First-principles data

## Y3Zn2CdIn6 (space group C2/m, monoclinic), uniaxial [010] strain of +1%
GGA-PBEsol results
volume: 22 Å³ per atom

## In2Ga4AsP3BiSb (space group C2, monoclinic)
HSE results
volume: 26 Å³ per atom

## Hf3TaRh2 (space group P4/mmm, tetragonal)
vdW-DF2 results
volume: 19 Å³ per atom

## Li2YO6I (space group R-3), at 12 GPa
SevenNet-0+D3(BJ) (machine-learned potential) results
volume: 11 Å³ per atom